Task: estimate the r²SCAN result for GdBiO4 (P21/c) (temp. 600 K).
Answer: median mean free path of heat-carrying phonons 8.7 nm, median velocity of the phonons responsible for heat conduction 2.4 km s⁻¹ and median phonon scattering time for heat-carrying modes 3.8 ps

Task: estimate the r2SCAN + spin-orbit coupling result for holes in ZnWN2 (P63mc) (remark: The undoped crystal's own electrons and holes change the coefficient by 10 μV/K or more up to 10¹⁹ per cm³ at 300 K, up to 10²⁰ at 600 K and up to 10²⁰ at 900 K, and the second set's often at heavier doping and lower temperature too. Those values, of which some even have their sign reversed, hang on the overlap, and on giving electrons and holes the same relaxation time. r2SCAN can close a real gap. HSE06 gives these bands a gap of 0.35 eV).
Answer: 600 K Seebeck coefficient when doped to 1e+18 carriers per cubic centimeter -79 μV K⁻¹, 600 K Seebeck coefficient when doped to 1e+19 carriers per cubic centimeter -67 μV K⁻¹ and 600 K Seebeck coefficient when doped to 1e+20 carriers per cubic centimeter 46 μV K⁻¹

Task: estimate the r2SCAN+rVV10 result for Na2Se2 (P63/mmc) (temp. 300 K).
Answer: phonon thermal conductivity (κph) 1.3 W m⁻¹ K⁻¹, lattice thermal conductivity κ_pure of isotopically pure material 1.3 W m⁻¹ K⁻¹, phonon thermal conductivity for a grain size of 100 nm 1.1 W m⁻¹ K⁻¹, lattice heat diffusivity 0.82 mm²/s, isochoric heat capacity per unit volume 1.61 MJ/(m³ K) and heat-capacity-weighted anharmonic phonon linewidth as a percentage of frequency 6.9

Q: What does r2SCAN and r2SCAN+rVV10 give for Ge2O3 (R-3)?
A: The frequency of the highest polar LO mode is 736 cm⁻¹.

Task: estimate the r²SCAN result for KCaBe2(BO3)2F (P-31c).
Answer: Fröhlich coupling constant α for electrons 2.75, electron polaron binding energy Ep 204 meV, effective mass of the electron polaron 1.0 m_e, hole Fröhlich coupling constant 8.05 and effective LO phonon energy ħω_LO 71 meV

Task: estimate the r2SCAN+U result for rutile VO2 (P42/mnm).
Answer: square root of the c-axis mean-square displacement (MSD) of V at 298 K 0.069 Å, rms vibrational amplitude of vanadium in a direction perpendicular to c at 298 K 0.068 Å, square root of the c-axis mean-square displacement (MSD) of O at 298 K 0.070 Å and rms vibrational amplitude of oxygen in a direction perpendicular to c at 298 K 0.073 Å

Task: estimate the r²SCAN result for Ba2Ag(BO3)2 (C2/m).
Answer: formation energy per atom -2.48 eV atom⁻¹

Task: estimate the r²SCAN result for CaHfO3 (R-3) (remark: without LO-TO splitting).
Answer: highest Γ-point phonon frequency 666 cm⁻¹